DFT results

| Compound | Symmetry | Case | Functional | Remark | Result |
|---|---|---|---|---|---|
| Y substituting for Hf paired with an O vacancy at the 180° domain wall on (010) in polar orthorhombic (Pca2₁) HfO₂ | - | with the tetragonal pattern reversed and the polar layers in register, which is locally Pbca, charge +1, defect at (0, 0, 0) and (0.25, -0.25, -0.25) of the non-polar parent's cell, 3-fold O site, one defect per 53 Å² of wall, wall moving with oxygen crossing the cation plane | LDA on r2SCAN+rVV10 geometries | not checked against measurements | barrier for the same area of wall without the defect 0.840 eV |
| bare Rh(111) | - | surface Rh atom (bonded to 9 Rh, and to Si of the adsorbate; 0.1 Å above the adsorbate-free surface's top heavy atom) beside reacted SiCl4 (split into Cl3Si (on Rh) and Cl (on Rh)), coverage 1.01 per nm² | r2SCAN ΔSCF on r2SCAN+rVV10 geometries | its lab check passed, but had no case like this; other products may be lower | core-level Rh 3d5/2 binding energy (from the Fermi level, calibrated to one measured line) 307.23 eV; core-level Rh 3d5/2 binding-energy shift (relative to the substrate's own line) 0.01 eV; initial-state part of the Rh 3d5/2 shift (relative to the substrate's own line) -0.32 eV; final-state (screening) part of the Rh 3d5/2 shift (relative to the substrate's own line) 0.33 eV |
| amorphous Al₂O₃ with 7.2 OH per 100 Å² of surface | - | reaction O-H* + MoO2Cl2 → O-MoO2Cl* + HCl at a full inhibitor layer of 1,2,4-triazole (bound by triazole + OH* → C2H2N3* + H2O; 2.7 per nm²), less one molecule per cell,, 1.11 nm² cell, gas at 10 Pa | transition-state theory on HSE06-D3(BJ)//r2SCAN+rVV10 | not checked against measurements; one patch of a glass that a learned potential made; the slab has a lower form; with estimated vibrations | log10 of the net rate per site in s⁻¹, ignoring competing reactions (250 °C) 4.2; log10 of the net rate per site in s⁻¹, ignoring competing reactions (400 °C) 4.2; log10 of the net rate per site in s⁻¹, ignoring competing reactions (550 °C) 4.1 |
| β-Si3N4 | P63/m | Cr on Si's site, neutral, 2 unpaired electrons, 1e20 defects/cm³, averaged over directions | HSE06 (partly with r2SCAN force constants) + T-matrix and Boltzmann transport | the same calculation in r2SCAN missed its lab check; leaves out scattering by the defect's spin or reorientation; this method makes the pure crystal's conductivity far too high | lattice thermal conductivity at 300 K (free paths limited by boundaries to 20 nm) 19.0 W/(m K); lattice thermal conductivity at 300 K (free paths limited by boundaries to 100 nm) 38.0 W/(m K); lattice thermal conductivity at 300 K (free paths limited by boundaries to 1000 nm) 69.4 W/(m K) |